First-principles data

We ran LAK with a full core hole on r²SCAN geometries on an O atom (neighbours Ga at 1.86 Å (which has 4 O), Zn at 1.93 Å (4 O), In at 2.11 Å (5 O)) in non-crystalline InGaZnO4 (sample 8, generated by quenching, no defect introduced, smeared by 1 eV, energy axis anchored to the peak position measured for ZnO) (remark: not checked against measurements; a learned potential made the glass) and found that its O K-edge XAS peak cross-section (1st of 3 peaks) is 0.76 Mb, its O K-edge XAS peak cross-section (peak 2 of 3) is 0.85 Mb and its O K-edge absorption cross section at the 3rd of 3 peaks is 0.54 Mb.
When an O atom (neighbours Zn at 1.98 Å (which has 4 O), Zn at 2.04 Å (4 O), Zn at 2.15 Å (5 O), In at 2.29 Å (5 O), Zn at 2.29 Å (5 O)) in a-InZnO (In:Zn = 1:3) (sample 2, generated by quenching, no defect introduced, smeared by 1 eV, energy axis anchored to the peak position measured for ZnO) is calculated with LAK with a full core hole on r²SCAN geometries (remark: not checked against measurements; a learned potential made the glass), the O K-edge XAS peak cross-section (1st of 3 peaks) is 1.10 Mb, the O K-edge XAS peak cross-section (peak 2 of 3) is 0.87 Mb and the O K-edge absorption cross section at the 3rd of 3 peaks is 0.38 Mb.
When an O atom (of a hydroxyl; neighbours Ga at 1.86 Å (which has 4 O), In at 2.31 Å (6 O), Zn at 2.39 Å (5 O); H at 0.973 Å; 0.97 Å from the defect) at interstitial H (charge +1; as a hydroxyl; nearest metals Ga at 2.4 Å, In at 2.5 Å, Zn at 2.8 Å, Ga at 2.9 Å and In at 3.4 Å) in non-crystalline In–Ga–Zn oxide with [In]:[Ga]:[Zn] = 2:2:1 (broadened by 1 eV, energy scale aligned to the experimental peak of ZnO) is calculated with LAK with a full core hole on r²SCAN geometries (remark: not checked against measurements; a learned potential made the glass), the O K-edge XAS peak cross-section (1st of 3 peaks) is 1.32 Mb, the O K-edge XAS peak cross-section (peak 2 of 3) is 0.83 Mb and the O K-edge absorption cross section at the 3rd of 3 peaks is 0.89 Mb.
When an O atom (neighbours Zn at 1.93 Å (which has 4 O), Zn at 1.94 Å (4 O), Zn at 1.97 Å (4 O)) in a-InZnO (In:Zn = 1:1) (sample 1, generated by quenching, no defect introduced, smeared by 1 eV, energy axis anchored to the peak position measured for ZnO) is calculated with r²SCAN with half a core hole (remark: not checked against measurements; a learned potential made the glass), the O K-edge XAS peak cross-section (1st of 3 peaks) is 1.14 Mb, the O K-edge XAS peak cross-section (peak 2 of 3) is 0.75 Mb and the O K-edge absorption cross section at the 3rd of 3 peaks is 0.62 Mb.
We ran LAK with a full core hole on r²SCAN geometries on an O atom (neighbours Ga at 1.91 Å (which has 4 O), In at 2.14 Å (5 O), In at 2.14 Å (5 O); 2.58 Å from the defect) at an O vacancy (charge +2; the missing O was bonded to 3 In; nearest metals In at 2.1 Å, In at 2.2 Å, In at 2.6 Å, In at 2.7 Å and Zn at 3.6 Å) in amorphous In-Ga-Zn oxide (In:Ga:Zn = 3:1:2) (1 eV broadening, energy scale calibrated to ZnO's measured peak) (remark: not checked against measurements; a learned potential made the glass) and found that its O K-edge XAS peak cross-section (1st of 3 peaks) is 1.28 Mb, its O K-edge XAS peak cross-section (peak 2 of 3) is 0.69 Mb and its O K-edge absorption cross section at the 3rd of 3 peaks is 0.48 Mb.